Computed values

- V2AlC (vanadium aluminum carbide) (P63/mmc), Cl_i migration, at the highest saddle for diffusion in three dimensions, Cl next to 6 V, host C displaced off the lattice sites: r²SCAN shortest Cl-V interatomic distance 2.16 Å, distance from Cl to the nearest ideal C lattice site (vacant) 0.07 Å